Task: estimate the WC result for Lu$_2$TiO$_5$ (C2/c, no. 15).
Answer: m$_e$* 3.01 m_0